Simulation summary

The reaction Hf-N + H2 → Hf-H + H-N of one molecule with one Hf-N bond in non-crystalline Hf2Si2O5N2 (minimum over the sampled bonds of this type) was studied in PBE0-D3(BJ) on r²SCAN+rVV10 geometries (remark: barely checked against measurements; a learned potential made the glass; probably about 0.2 eV too low, to judge by coupled cluster on molecules; the search is unsure in glasses with a metal; not counting bonds whose product is barely a minimum; the attacked bond doesn't fully break), where its transition-state energy (relative to the free gas and the empty glass) equals 0.44 eV.
Within RPBE//rev-vdW-DF2, SiHI2 adsorbed on the CH2CHCH2-precovered Si-terminated NiSi2(111) surface (5.2 CH2CHCH2/nm²) (surface cell area 1.15 nm²) (remark: the same calculation in rev-vdW-DF2 missed its lab check on clean surfaces; the layer rearranges into a higher form than its reference, and a lower one may exist; the layer has a lower arrangement that the search missed; the search may have missed a lower arrangement of the layer) is found to have a formation energy (against HI(g), SiH4(g) and H2(g)) of 0.48 eV and a change in adsorption energy from the clean surface (positive if weaker) of 2.01 eV.
Within r²SCAN molecular dynamics, one impact of a neutral 25 eV H atom on rearranged NH2/NH-functionalized a-Si3N4 surface (incident along the normal, aimed at a point 0.1 Å from the highest Si atom, on a line that passes 0.60 Å from H 0.7 Å above the top and 0.66 Å from N at the top, slab at 0 K) (remark: one trajectory, not a mean; a learned potential made the glass) is found to have a kinetic energy of the atoms that stay (at the run's end, after 114 fs) of 2.50 eV, a gain in potential energy (at the run's end, after 114 fs) of 2.27 eV and an energy carried off by the damping that stands for the surrounding solid (at the run's end, after 114 fs) of 0.47 eV.
The ligand transfer F* + CCl4 → Cl* + CFCl3, which hands Cl to a top Hf atom (originally bonded to 5 F and 3 O) on F-covered monoclinic HfO2(-111), 18.3 F atoms/nm² (1.31 nm² surface cell) was studied in HSE06-D3(BJ)//r²SCAN+rVV10 (remark: r2SCAN+rVV10 missed its lab check on barriers; a lower path may exist; other bonds change too; the product has a lower form; the starting site has a lower form; the surface is metastable, as it has a lower form), where its overall barrier (largest rise from any state to a later one, desorption included) equals 1.43 eV.
Within DFT-r2SCAN, La at the Zr position paired with N at the O position in HZO (space group Pc) (polar orthorhombic phase, Hf and Zr in alternate (001) planes, charge 0, at a 3-fold site of O, C1 symmetry, local vibrational mode: the only one, mainly a stretch of O-N) (remark: its lab check passed, but had no case like this; may lie within the host's longitudinal optical band) is found to have a harmonic wavenumber of 799 cm-1.
Within rev-vdW-DF2, the band of the antisymmetric C-H stretch of CH3 bonded to N (the lower in wavenumber of 2 such; 8 modes per cell) at the reacting site after the step O-H* + Hf(NMe2)4 → O-Hf(NMe2)3* + HNMe2 on Si0.5Ge0.5(100) in which the dimer Si carries OH and the dimer Ge carries H, alternating sides along the row (cell area 1.2 nm²) (remark: one random arrangement of the alloy; the product may have lower forms) is found to have a harmonic wavenumber (intensity-weighted mean) of 2902 cm-1.
Within DFT-r2SCAN, Cu3Sn (space group Pmmn) (D0a structure, axes b < c < a, in shear on (010) along [100], other stresses relaxed) (remark: this method missed its lab check) is found to have an ideal shear strength (first peak of the true stress) of 5.82 GPa and a ratio of the ideal strength to the shear modulus of 0.094.
Substitutional Bi in niobium metal (space group Im-3m) was studied in RPBE on r²SCAN geometries (remark: not checked against measurements), where its solution energy (against bulk Bi) equals 0.16 eV.
Within r²SCAN ΔSCF on r²SCAN+rVV10 geometries, an Al atom (in AlBr; bonded to Br, and to 3 O of the surface) of the adsorbed product of the step O-H* + O-AlBr2* → (O)2AlBr* + HBr (earlier: AlBr3 monomer binds at O-H and loses Br as HBr) on amorphous SiO2 with 4.1 OH groups/nm² (surface concentration Γ = 0.69 nm⁻²) (remark: its lab check passed, but had no case like this; one small patch, and a learned potential made the glass; the surface is metastable, as it has a lower form; its calibration, in a metal, may not carry over; the product may have lower forms) is found to have a core-level Al 2p3/2 binding energy (from the vacuum level of the adsorbate-free surface, calibrated to one measured line) of 80.91 eV.
F on O's site next to Sr on Zr's site in monoclinic ZrO2 (space group P21/c) (charge 0, spin 1/2, on the O site with 3 Zr at a mean 2.09 Å, about C1 symmetry, nucleus: Sr with 1 F at 2.30 Å and 6 O at 2.32 to 2.48 Å, part of the defect, 2.38 Å from the atom with the most spin) was studied in r²SCAN on HSE06 geometries (remark: this charge is never the stable one; the isotropic part lacks core polarization), where its isotropic ⁸⁷Sr hyperfine coupling a equals -22.3 MHz and its axial ⁸⁷Sr hyperfine coupling b (A∥ = a + 2b) equals -5.54 MHz.
Mg at the Σ11 (332)[1-10] symmetric tilt grain boundary in fcc Cu (substituting for Cu, 3.34 solute atoms per nm²) was studied in r²SCAN + Landauer transport (remark: this method missed its lab check on pure metals' clean boundaries; may not be converged), where its specific resistance added to the clean boundary's equals -0.002 fΩ m², its specific resistance equals 0.180 fΩ m², its mean electron reflection probability equals 16.8 % and its Landauer conductance per area equals 0.9333 ×10¹⁵ S/m².
Within PW6B95-D3(BJ)//ωB97X-D3(BJ), the gas-phase abstraction Ir(CH3NC(CH3)NCH3)(CO)2 + Cl → Ir(CH3NC(CH3)NCH2)(CO)2 + HCl (Me-amd: N,N'-dimethylacetamidinate) (remark: the same calculation in ωB97M-V missed its lab check on activation energies) is found to have an activation enthalpy at 298 K (from separated reactants, doublet path) of -66.5 kJ/mol.
gaseous Mg(iPr-amd) (name: (N,N'-diisopropylacetamidinato)magnesium) was studied in G0W0@ωB97X-D3(BJ)//ωB97X-D3(BJ) (remark: not checked against measurements), where its binding energy of occupied level 7 (counted from the highest, with levels of like energy grouped) equals 12.1 eV, its binding energy of occupied level 8 (counted from the highest, with levels of like energy grouped) equals 12.5 eV, its binding energy of occupied level 9 (counted from the highest, with levels of like energy grouped) equals 12.8 eV, its binding energy of occupied level 10 (counted from the highest, with levels of like energy grouped) equals 13.5 eV, its binding energy of occupied level 11 (counted from the highest, with levels of like energy grouped) equals 13.7 eV and its binding energy of occupied level 12 (counted from the highest, with levels of like energy grouped) equals 14.0 eV.
Within rev-vdW-DF2, the reaction SiH2Cl2* → SiH2Cl* + Cl* on Si-terminated IrSi(011) (axes b < a < c) precovered with 2.5 CH2CHCH2 per nm² (surface cell area 1.57 nm²) (remark: not checked against measurements) is found to have a reaction energy (each species adsorbed separately) of -1.54 eV.
Mn at the Hf position in hafnium orthosilicate (space group I41/amd) (charge -2, spin 5/2, about D2d symmetry, nucleus: O with 1 Si at 1.60 Å, 1 Hf at 2.03 Å and 1 Mn at 2.42 Å, 2.42 Å from the atom with the most spin, mean of 4 alike) was studied in DD-PBE0 on HSE06 geometries, where its isotropic ¹⁷O hyperfine coupling a equals -4.60 MHz, its axial ¹⁷O hyperfine coupling b (A∥ = a + 2b) equals -1.14 MHz, its quadrupole coupling eQVzz/h of ¹⁷O equals -3.53 MHz and its net spin on the atom (in its Voronoi cell) equals 0.028 electrons.
an intermediate of the gas-phase ligand exchange V(N(CH3)2)4 + AlH3 → VH(N(CH3)2)3 + AlH2(N(CH3)2) (doublet, old and new bonds simultaneously present) was studied in ωB97X-D3(BJ), where its Al-N distance (bond that the reaction forms) equals 1.92 Å and its Al-N Mayer bond order (bond that the reaction forms) equals 0.63.
Within r²SCAN on r²SCAN+rVV10 geometries, the reaction Si-O + HBr → Si-Br + H-O of one molecule with one Si-O bond in amorphous SiOCN network in which 11% of the atoms are hydrogen (simulation cell Si40O40N18C10H14) (attack at Si bearing 3 O and 1 C, leaving O attached to 2 Si with a bond angle of 153°, at one 1.67 Å bond selected for a low-energy product) (remark: barely checked against measurements; the glass is a bond-switching model; probably about 0.2 eV too low, to judge by coupled cluster on molecules) is found to have a transition-state energy (relative to the free gas and the empty glass) of 1.33 eV and an activation barrier (from the molecule's lowest state beside the bond) of 1.60 eV.
a bilayer of GaSe-type Ga2SeTe (Te-Ga-Ga-Se from the bottom) on SnSe2 in AbC BaaB stacking (registry given bottom first, anions in caps, strained to a shared lattice constant a) was studied in rev-vdW-DF2 with spin-orbit coupling (remark: not checked against measurements; rough, as the gap is nearly or fully closed; a negative gap means that bands overlap), where its calculated band gap equals -0.32 eV.
the gas-phase oxidative addition CuCp + HCl → CuHCpCl was studied in r²SCAN-D4//ωB97X-D3(BJ) (remark: the same calculation in ωB97M-V missed its lab check on activation energies), where its activation enthalpy at 298 K (from separated reactants, triplet path) equals 73.7 kJ/mol.
An Al atom (in C2H6Al; bonded to 2 C, and to 2 O of the surface) of the adsorbed product of the step O-H* + AlMe3 → O-AlMe2* + CH4 on wurtzite ZnO(10-10) hydroxylated to 3.0 terminal and 3.0 bridging OH plus 3.0 adsorbed H2O per nm² (surface concentration Γ = 0.75 nm⁻²) was studied in HSE06 ΔSCF on r²SCAN+rVV10 geometries (remark: not checked against measurements; the product may have lower forms), where its core-level Al 2p3/2 binding-energy shift (relative to Al bonded to 3 C in gaseous AlMe3) equals -1.68 eV.
Mg at the Si position paired with vanadium at the Si position in 4H-silicon carbide (space group P63mc) (4H polytype, charge -1, on the Si site with 4 C at 1.88 to 1.89 Å and the Si site with 4 C at 1.89 to 1.90 Å, atom: V with 4 C at 1.82 to 1.96 Å, part of the defect) was studied in DFT-r2SCAN, where its Bader charge of V (ground state) equals 1.59 e.
Within r²SCAN+rVV10, (La, Y)-codoped Pbcn HfO2 with 3.12% La and 3.12% Y on the cation sublattice and 1.56% compensating vacancies on the O sublattice (unstressed, disorder represented by a single Hf30LaYO63 quasirandom cell) is found to have an effective coordination number of O of 2.9 and a mean bond length of O of 2.084 Å.
Within dielectric-dependent range-separated hybrid r²SCAN, freestanding 1T-PtS2 monolayer with one Pt adatom (remark: at one charge the adatom has sunk in, nearly as a split interstitial; the defect holds the carrier little better than the perfect sheet does; such values missed their lab check) is found to have a transition level above valence band (-1/-2) of 3.36 eV, a transition level below conduction band (-1/-2) of -0.20 eV and a transition level relative to the vacuum level (-1/-2) of -3.90 eV.
Within ωB97M-V/SMD//B3LYP-D4, Si-H bond oxidation by peracetic acid (CH3CO3H) together with HF in water, with the Si(SiH3)(OH)2-H cluster representing silicon (nonconcerted oxidation, 3 additional explicit H₂O, 1 M preformed etchant complex) (remark: this method missed its lab check) is found to have an electronic energy of the reactant complex relative to the separated reactants of -47.0 kJ/mol, an electronic energy of the first transition state relative to the separated reactants (Si-O forms and 3 H transfers) of 1.1 kJ/mol, an electronic energy of the intermediate relative to the separated reactants (adduct) of -12.5 kJ/mol, an electronic energy of the second transition state relative to the separated reactants (H-O forms, Si-H breaks, O-O breaks and 4 H transfers) of 40.9 kJ/mol and an electronic energy of the product complex relative to the separated reactants of -529.4 kJ/mol.